HSE06 on r²SCAN+rVV10 geometries predicts that layered hexagonal phase of GaN containing magnesium at 25% and niobium at 12.5% of the cation sites, constrained to stay flat (stress-free, one quasi-random Ga30Mg12Nb6N48 cell) (remark: not checked against measurements) has an E − E$_{wz}$ of 215.5 meV per formula unit.

PBE0-D3(BJ)//ωB97X-D3(BJ) predicts that the gas-phase dissociative ionization e⁻ + Nb(NH2)2 → Nb(NH2)⁺ + NH2 + 2 e⁻ (remark: not checked against measurements) has a thermochemical threshold at 0 K of 10.51 eV.

PBE0-D3(BJ) predicts that the gas-phase reaction AuCl(OH2) → AuCl + H2O (remark: this method missed its lab check) has a bond dissociation enthalpy at 298 K of 110.0 kJ/mol and a reaction entropy at 298 K and 1 bar of 129 J/(mol K).

r²SCAN+rVV10 predicts that a short-circuited LaNiO$_3$/KNbO$_3$/LaNiO$_3$ (001) capacitor with a tetragonal P4mm film and NiO$_2$-terminated electrodes (17 cation planes thick, ending in KO, cubic perovskite LaNiO3 strained to fit the film, abrupt single-domain model, planes counted from the interface that the polarization points away from) (remark: not checked against measurements) has a layer-averaged cation Bader charge (cation layer 1) of 0.84 e, a layer-averaged cation Bader charge (cation layer 2) of 2.86 e, a layer-averaged cation Bader charge (cation layer 3) of 0.83 e, a layer-averaged cation Bader charge (cation layer 4) of 2.87 e, a layer-averaged cation Bader charge (cation layer 5) of 0.83 e and a layer-averaged cation Bader charge (cation layer 6) of 2.86 e.

transition-state theory on rev-vdW-DF2//r²SCAN+rVV10 predicts that the reaction O-H* + Ru(PhEt)(Et-chd) → O-Ru(PhEt)(Et-chd·H)* (Ru(PhEt)(Et-chd) = (1-ethyl-1,4-cyclohexadiene)(ethylbenzene)ruthenium) on methylated amorphous SiO$_2$ with 2.8 Si-CH$_3$/nm² and 1.4 OH/nm² (model of SiOCH) (1.45 nm² cell, gas at 10 Pa) (remark: this method missed its lab check on sticking probabilities; a lower path may exist; one patch of a glass that a learned potential made; the slab may have a lower form; with estimated vibrations) has a log10 of the first-order rate constant for reaction of the adsorbed species, in s⁻¹, at 250 °C of -0.4.

scalar-relativistic Hartree-Fock gives an isolated O⁰–Ti⁰ atom pair (lowest electronic state found, head-on collision, by centre-of-mass energy) (remark: not checked against measurements) an apsis of the collision at 1000 eV of 0.3631 Å and an apsis of the collision at 3000 eV of 0.2234 Å.

r²SCAN + T-matrix and Boltzmann transport predicts that Pb on Mg's site in MgO [Fm-3m] (neutral) (remark: this method missed its lab check) has a n$_{defect}$ for a 10% reduction in κ$_L$ at 300 K of 1.2e+19 per cm³ and a n$_{defect}$ for a 50% reduction in κ$_L$ at 300 K of 2e+20 per cm³.

HSE06 on r²SCAN geometries gives an O atom (bonded to 2 In and 1 Ga at 1.86 to 2.10 Å) in a-InGaZnO (In:Ga:Zn = 2:2:1) (defect-free, quenched sample 6) (remark: such values missed their lab check; a learned potential made the glass) a ¹⁷O quadrupole coupling C_Q (eQV_zz/h) of 5.14 MHz.

HSE06 on r²SCAN geometries gives an O atom (bonded to 1 In and 3 Zn; 2.68 Å from the defect) at an O vacancy (charge 0; the missing O was bonded to 1 In, 1 Ga and 2 Zn; nearest metals Ga at 1.7 Å, In at 1.9 Å, Zn at 2.4 Å, Zn at 2.9 Å and Zn at 2.9 Å) in amorphous In-Ga-Zn oxide (In:Ga:Zn = 3:1:2) (remark: such values missed their lab check; a learned potential made the glass; includes a lasting rearrangement of the glass) a ¹⁷O quadrupole coupling C_Q (eQV_zz/h) of -1.28 MHz.

rev-vdW-DF2 predicts that MoCl$_5$ adsorbate on TiN(111) with a mixed O/O-H termination (2:1) that completely fills the next-layer N sites (coverage 1.08 per nm², intact) (remark: not checked against measurements; an idealized termination; a bond of the surface opens) has an adsorption energy (negative if bound) of -1.54 eV.

DFT (PBEsol) predicts that perovskite SrTiO3 with 1 Hf for Ti in 4 formula units ((001) film at -1% biaxial strain, space group P1, pseudocubic axes a ≤ b, single domain at 0 K and fixed strain) (remark: the same calculation in r2SCAN+rVV10 missed its lab check; functionals give different space groups; for one orientation of the dopants; the cell is polar, so this may be a frozen ferroelectric's response; omits the quantum motion that keeps real SrTiO3 non-polar) has a lowest principal static dielectric constant of 44.9, a second-largest eigenvalue of the total (electronic + ionic) dielectric tensor of 375 and a largest principal zero-frequency dielectric constant of 424.

rev-vdW-DF2 gives the reaction Si2* → 2 Si* on Si-terminated Mo3Si(110) (remark: this method missed its lab check) a transition-state energy relative to the adsorbed reactant of 0.44 eV.